First-principles data

Compound; Symmetry; Case; Theory; Remark; Result
aqueous cleavage of the Si-O bond of Si(OH)2F-OSiH3 (a cluster model of SiO2) by water (helped by acetic acid); -; explicit solvation by 3 further H2O, 1 mol dm⁻³ etchant, by an associative mechanism; r²SCAN-D4/SMD//B3LYP-D4; "this method missed its lab check; in ωB97M-V/SMD it lies below a neighboring minimum, so is no barrier from that side"; G(TS3, H transfer) − G(isolated reactants) at 25 °C 40.1 kJ/mol
wurtzite GaN; P63mc; B-on-N substitution (BN), q = +4, B relaxed into a vacancy–B_i-like complex, phonon–electron scattering omitted, n_def = 1 × 10^20 cm^-3; HSE06 (partly with r²SCAN force constants) + T-matrix and Boltzmann transport; "the same calculation in r2SCAN missed its lab check on dopants that give free carriers; the defect's scattering is probably a little low; from a small supercell, whose images affect the defect strongly; the force constants are rough"; "average inverse phonon lifetime due to defects at 1 THz 0.72 ns⁻¹; average inverse phonon lifetime due to defects at 1.5 THz 6.4 ns⁻¹; average inverse phonon lifetime due to defects at 2 THz 87 ns⁻¹; average inverse phonon lifetime due to defects at 3 THz 230 ns⁻¹; average inverse phonon lifetime due to defects at 4 THz 140 ns⁻¹; average inverse phonon lifetime due to defects at 6 THz 180 ns⁻¹"
one H2O molecule on free-standing monolayer 1H-MoS2 with two S vacancies, one in each face and as close as they can be; -; at the equilibrium physisorption geometry; r²SCAN+rVV10; the molecule can also react with the sheet; "distance between the closest pair of molecule H and sheet Mo atoms 3.61 Å; distance between the closest pair of molecule O and sheet S atoms 3.51 Å; longest O-H bond length in the molecule 0.966 Å; maximum atomic displacement in the sheet 0.01 Å; net spin moment 0.00 μ_B"
reaction MoCl4(g) + 2/3 Al(CH3)3(g) → Mo(s) + 2/3 AlCl3(g) + 2 CH3Cl(g); -; -; rev-vdW-DF2; this method missed its lab check, putting depositions too far uphill; "electronic energy of reaction -1.18 eV; free energy change of the reaction at 200 °C, 1 bar of each gas -1.48 eV; free energy change of the reaction at 300 °C, 1 bar of each gas -1.55 eV; free energy change of the reaction at 400 °C, 1 bar of each gas -1.62 eV"
graphite(0001) slab; -; one impact of a neutral 14 eV Ar atom, incidence angle 60° from the surface normal, impact parameters 1.42 and 1.17 Å to two top-layer C atoms, slab at 0 K, depth measured from the topmost host atom, positive inward; r²SCAN molecular dynamics; one trajectory, not a mean; "E_kin of the projectile at 1.3 fs 14.03 eV; E_kin of the projectile at 9.2 fs 13.99 eV; E_kin of the projectile at 17.1 fs 13.79 eV; E_kin of the projectile at 25.1 fs 13.29 eV; E_kin of the projectile at 33.3 fs 12.40 eV; E_kin of the projectile at 42 fs 10.82 eV"
NiCl2 surface with (10-14) orientation; -; reaction Ni(OiPr)* + Cl* + iPrOH(g) → Ni(OiPr)2* + HCl(g) at a top Ni atom (originally bonded to 5 Cl), surface unit cell of 1.44 nm²; RPBE//r²SCAN+rVV10; not checked against measurements; energy of reaction for ligand uptake 1.19 eV
ZrSi2; Cmcm; interstitial Si; RPBE; not checked against measurements; effective formation energy at 300 °C and exact stoichiometry 2.82 eV
Co(EtCp)2 adsorbed on Si-terminated CoSi2(111); -; -; r²SCAN+rVV10//rev-vdW-DF2; the same calculation in rev-vdW-DF2 missed its lab check on binding energies; "harmonic-oscillator adsorption free energy at 10 Pa, 200 °C -0.37 eV; harmonic-oscillator adsorption free energy at 10 Pa, 300 °C -0.06 eV; harmonic-oscillator adsorption free energy at 10 Pa, 400 °C 0.25 eV"